Simulation summary

PrMg$_5$ in P6/mmm, H at an interstitial site
functional: DFT (r2SCAN)
remark: 4f moments left out
E$_{bind}$ (single H interstitial): 0.32 eV
ΔV$_{rel}$(H_i): -1.1 Å³
total magnetic moment of the cell with one extra H atom relative to the pristine cell: 0.00 μB

Mg2InSbN4 in Pmn21, interstitial H
functional: DFT (r2SCAN)
remark: may include the filling of a band
E$_{bind}$ (single H interstitial): -1.30 eV

ordered W$_{0.5}$Mo$_{0.5}$ in Fd-3m, H at an interstitial site
functional: DFT (r2SCAN)
E$_{bind}$ (single H interstitial): -0.76 eV
ΔV$_{rel}$(H_i): 2.9 Å³
total magnetic moment of the cell with one extra H atom relative to the pristine cell: 0.00 μB

MgAg$_7$ in Fm-3m, H at an interstitial site
functional: DFT (r2SCAN)
E$_{bind}$ (single H interstitial): -0.64 eV
ΔV$_{rel}$(H_i): 3.0 Å³
total magnetic moment of the cell with one extra H atom relative to the pristine cell: 0.00 μB